tetragonal AgInS2, +2% axial strain along [100] at fixed cross-section
functional: SevenNet-0 (machine-learned potential)
remark: without LO-TO splitting
highest-frequency Γ mode without LO–TO splitting: 288 1/cm

Pt4Cu (I4/mmm, No. 139)
functional: BEEF-vdW
density of states N(E) averaged over approximately E_F ± 0.2 eV: 1.577 states/eV per atom

MgHgS2 (Pmc21, No. 26)
functional: DFT-PBEsol
E_f: -0.79 eV per atom

Sr3AlO (Pm-3m, No. 221)
functional: SevenNet-0 (machine-learned potential)
isotropic shear modulus μ (Hill approximation): 21.65 GPa
Young's modulus (Voigt–Reuss–Hill average): 54.84 GPa
c11: 62.96 GPa
c12: 27.23 GPa
c44: 24.62 GPa
Hill-averaged Poisson ratio: 0.267

CoPdAg2In (P3m1, No. 156)
functional: r²SCAN+rVV10
volume: 17.9 Å³/atom

Cd5S4Se (I-4, No. 82)
functional: DFT-r2SCAN
density: 4.906 g/cm³
average nearest-neighbour interatomic distance: 2.556 Å
lattice parameter a: 9.372 Å
unit cell dimension c: 5.929 Å
mean distance d_avg of the 4 nearest atoms from the Cd site: 2.568 Å

Bi4Se2S (R-3m, No. 166), under 4.5 GPa
functional: rVV10
lowest optical phonon frequency at Γ (imaginary shown as negative): 36.04 1/cm

Cr3ReFe2Al2 (Fmmm)
functional: DFT-PBEsol
mean nearest-neighbour (NN) distance of rhenium for a coordination number of 14: 2.651 Å